First-principles data

near-interface Ge dangling bond with three Ge back-bonds at HfO₂/Ge(001), 0.7 Å into the Ge from interface 2, the lower (001) face of Ge against HfO2, total charge +1, reaction: Ge-H → bare Ge + H in a nearby bond
functional: r2SCAN + harmonic transition-state theory
remark: one path at one site in one model; an end point may not be fully relaxed; the path dips below its end; a carrier stays in the bands, so the reacting atoms have another charge; only H's modes are counted; no tunnelling; not checked against measurements
factor by which the reverse reaction is faster with hydrogen than with deuterium at 125 °C: 1.8
factor by which the reverse reaction is faster with hydrogen than with deuterium at 400 °C: 1.6